Simulation summary

1. Na<sub>4</sub>V<sub>2</sub>O<sub>7</sub> (space group C2, No. 5): HSE06 computed band gap 5.2 eV
2. Y<sub>5</sub>Ni<sub>2</sub>Pb (space group I4/mcm, No. 140): r²SCAN ΔH<sub>f</sub> -0.4 eV/atom
3. ScHfNi<sub>2</sub>Pb<sub>2</sub> (space group P-4m2, No. 115), (001) facet: RPBE RPBE adsorption energy of C 2.54 eV
4. Cs2Mg2W3O12 (space group P213): r²SCAN ΔH<sub>f</sub> -2.6 eV/atom